DFT results

Task: estimate the PET-OMat-S (machine-learned potential) result for Sr4Ir2NiPtGa8 (Cm).
Answer: Voigt–Reuss–Hill shear modulus 23.27 GPa, Young's modulus (Voigt–Reuss–Hill average) 61.72 GPa, frequency of the highest optical mode at Γ in the computed cell 205.5 cm-1, excess enthalpy over a mechanical mixture of Amm2 Sr₂IrPtGa₄ and Amm2 Sr₂IrNiGa₄ 0.727 meV per atom, Poisson's ratio νH in the Hill approximation 0.326 and longitudinal sound velocity vl (polycrystalline) 3.482 km/s

Task: estimate the PET-MAD-S 1.6 (machine-learned potential) result for Au₃CsSe₂ (C2/m).
Answer: Voigt–Reuss–Hill shear modulus 4.09 GPa, Young's modulus (Voigt–Reuss–Hill average) 11.13 GPa, Poisson's ratio νH in the Hill approximation 0.360, longitudinal sound velocity vl (polycrystalline) 1.530 km/s, polycrystalline shear wave velocity 0.715 km/s and Debye temperature derived from elastic moduli 76.72 K